DFT results

formula; space group; functional; remark; enthalpy of formation [eV/atom]
CrMnBi2; P-3m1; PET-OMat-S (machine-learned potential); -; 0.3
NaFeH4; Cmmm; PET-OMat-S (machine-learned potential); doubtful: it includes the strain energy of another functional's geometry; 0.1
Ga3In2PAs4; R3m, #160; PET-OMat-S (machine-learned potential); -; -0.3
ScCu2InO4; C2/m; GGA-PBEsol; -; -1.8
Sn2ScTaO6; P4/mmm, #123; GGA-PBE; doubtful: it includes the strain energy of another functional's geometry; -2.2
Gd2Pt2In; Pbam, #55; PBE+U; -; -1.0
Sn5C4Ge; R3m, #160; r2SCAN+SOC; doubtful: it includes the strain energy of another functional's geometry; 0.7
Pt2GeSi; Pmc2_1, #26; GGA-PBEsol; -; -0.6
HfTiWC; P-6m2, #187; LAK; doubtful: it includes the strain energy of another functional's geometry; -0.2
Ce2TiAlO6; P4/mmm; GGA-PBEsol; -; -3.2
InGaTe2; Pm, #6; PET-MAD-S 1.6+D3(BJ) (machine-learned potential); -; -0.4
BaSrCu2O4; Amm2, #38; MACE-MPA-0 (machine-learned potential); -; -1.8